Computed values

At the rev-vdW-DF2 level, Sr4Se3 [R-3m] shows a lowest optical phonon at the zone centre (negative if imaginary) of 44.45 cm⁻¹.
At the PET-MAD-S 1.6 (machine-learned potential) level, cubic GeNbF6 [Fm-3m, No. 225] shows a bulk modulus of 62 GPa.
According to hybrid DFT (HSE06), tetragonal Ti3Mo2Al [P4/mmm, No. 123] (P = 4 GPa) has a volume of 15.6 Å³/atom.
According to optB86b-vdW, cubic Rb2MnI6 [Fm-3m, No. 225] (in the unit cell of K2MnI6) has a density of states within about 0.2 eV of the Fermi level of 0.366 states/eV per atom, a spin polarisation near the Fermi level of 19.92 % and a largest spin moment on one atom of 3.279 μB.